{"compound": "MgAl2GeN4", "space_group": "I-42m, No. 121", "method": "a calculation of effective masses (r²SCAN on HSE06's structure, without spin-orbit coupling)", "separation ΔE between the top valence band and the next lower band at the hole band edge [eV]": 0.00}
{"compound": "Fe5Ga2Si", "space_group": "I4/mmm", "system": "neutral Fe vacancy, Fe-rich", "method": "r²SCAN", "defect formation energy [eV]": 1.0}
{"compound": "gudmundite (FeSbS)", "system": "(0 1 0) surface plane, no spin", "method": "r²SCAN+rVV10", "E_vac − E_VBM [eV]": 4.9}
{"compound": "Y3BiO6", "space_group": "R-3, No. 148", "system": "Mn interstitial", "method": "r²SCAN, against HSE06's band edges", "depth of the donor charge transition level from the CBM [eV]": 2.23, "ionization energy of the deepest defect level, measured from the nearer band edge [eV]": 1.61}
{"compound": "HoNiGe2", "space_group": "Cmcm, No. 63", "method": "r²SCAN", "E_form [eV per atom]": -0.7}
{"compound": "Ta2Mo2C3", "space_group": "C2/m, No. 12", "method": "r²SCAN", "E_form [eV per atom]": -0.4}
{"compound": "SrNi4O8", "space_group": "R-3m", "method": "r²SCAN", "K_0 [GPa]": 103}
{"compound": "Sc2Ni2Ge", "space_group": "C2/c, No. 15", "method": "r²SCAN", "E_form [eV per atom]": -0.7}
{"compound": "LiCuAl2Te4", "space_group": "I-4, No. 82", "method": "optB86b-vdW", "calculated bandgap [eV]": 1.6}
{"compound": "ThHfNb2C4", "space_group": "P2/m", "method": "r²SCAN", "elastic shear modulus [GPa]": 155, "elastic modulus [GPa]": 383}
{"compound": "SrCaMgWO6", "space_group": "Pc, No. 7", "system": "(0 0 1) surface plane", "method": "r²SCAN", "surface energy per unit area [J/m2]": 1.3}
{"compound": "Ge5Te6", "space_group": "R-3m", "system": "(0001) surface", "method": "r²SCAN+rVV10", "work function Φ [eV]": 5.0}